First-principles data

- rubidium tetrathiomolybdate (Rb2MoS4) [No. 62], (102) surface: r2SCAN+rVV10 specific surface energy 0.3 J/m^2
- Zn2Be3Si5N10 [I-4], (111) surface: DFT-r2SCAN (remark: may be polar) specific surface energy 3.0 J/m^2
- CuHgCdTe3 [C2/m], (100) surface: r2SCAN+rVV10 specific surface energy 0.3 J/m^2
- ZrTaCo4 intermetallic [No. 216], (211) surface: DFT-r2SCAN specific surface energy 2.5 J/m^2
- HfHgAl intermetallic [No. 10], (001) surface: DFT-r2SCAN specific surface energy 0.4 J/m^2
- KPtGa6 [P4/mmm], (201) surface: r2SCAN+rVV10 specific surface energy 0.9 J/m^2
- sulvanite-type copper vanadium selenide(111) surface: DFT-r2SCAN (remark: may be polar) specific surface energy 0.6 J/m^2
- BaLaCuTiO6 [P4/mmm], (100) surface: DFT-r2SCAN specific surface energy 1.3 J/m^2